With ωB97X-D3(BJ), we obtain for gaseous GeCl3(StBu)⁻ (doublet, anion of: (tert-butanethiolato)trichlorogermane) a length of the shortest bond between central Ge and ligand Cl of 2.228 Å, a largest Ge–Cl separation between centre and ligand of 2.404 Å, a germanium–sulfur distance of 2.258 Å, a smallest angle subtended at germanium by two bonded chlorine atoms of 98 deg, a max. bond angle Cl-Ge-Cl of 149 deg and a minimum Cl-Ge-S angle of 92 deg.

With PBE0-D3(BJ), we obtain for gaseous GeCl3(OtBu) a closest Ge-Cl separation between the central atom and its ligands of 2.113 Å, an upper end of the range of central Ge to ligand Cl distances of 2.126 Å, a Ge-O bond distance, center to ligand of 1.729 Å, a q(Ge) of the central atom, IAO of 1.19 e and an atoms-in-molecules (AIM) charge of the central Ge atom of 2.13 e.

With PBE0-D3(BJ), we obtain for gaseous GeCl3(hfac) (hfac: hexafluoroacetylacetonato) a closest Ge-Cl separation between the central atom and its ligands of 2.098 Å, an upper end of the range of central Ge to ligand Cl distances of 2.120 Å, a closest Ge-O separation between the central atom and its ligands of 1.794 Å, an upper end of the range of central Ge to ligand O distances of 2.699 Å, a q(Ge) of the central atom, IAO of 1.20 e and an atoms-in-molecules (AIM) charge of the central Ge atom of 2.14 e.

Calculations on gaseous GeCl3(acac) (acac: acetylacetonato) with PBE0-D3(BJ) yield a closest Ge-Cl separation between the central atom and its ligands of 2.139 Å, an upper end of the range of central Ge to ligand Cl distances of 2.186 Å, a closest Ge-O separation between the central atom and its ligands of 1.850 Å, an upper end of the range of central Ge to ligand O distances of 2.009 Å, a q(Ge) of the central atom, IAO of 1.21 e and an atoms-in-molecules (AIM) charge of the central Ge atom of 2.19 e.

Calculations on gaseous GeCl2(OMe2)⁻ (doublet, in loosely held pieces, anion of: dichloro(dimethyl ether)germanium) with ωB97X-D3(BJ) yield a minimum interatomic separation between Ge and Cl of 2.316 Å and a germanium–oxygen distance of 5.034 Å.

Calculations on gaseous GeCl2(OMe2) with PBE0-D3(BJ) yield a closest Ge-Cl separation between the central atom and its ligands of 2.221 Å, an upper end of the range of central Ge to ligand Cl distances of 2.237 Å, a Ge-O bond distance, center to ligand of 2.210 Å, a q(Ge) of the central atom, IAO of 0.58 e and an atoms-in-molecules (AIM) charge of the central Ge atom of 1.17 e.

With ωB97X-D3(BJ), we obtain for gaseous GeCl2(PMe3)⁻ (doublet, anion of: dichloro(trimethylphosphine)germanium) a length of the shortest bond between central Ge and ligand Cl of 2.504 Å, a largest Ge–Cl separation between centre and ligand of 2.841 Å, a germanium–phosphorus distance of 2.414 Å, a θ_Cl-Ge-Cl of 161 deg, a minimum Cl-Ge-P angle of 74 deg and a ∠(Cl–Ge–P)_max of 88 deg.

With ωB97X-D3(BJ), we obtain for gaseous GeCl3(dmp) (name: trichloro(3-dimethylaminopropyl)germane) a length of the shortest bond between central Ge and ligand Cl of 2.134 Å, a largest Ge–Cl separation between centre and ligand of 2.167 Å, a centre-to-ligand Ge–C distance of 1.939 Å, a germanium–nitrogen distance of 2.878 Å, a minimum C-Ge-Cl angle of 102 deg and a ∠(C–Ge–Cl)_max of 119 deg.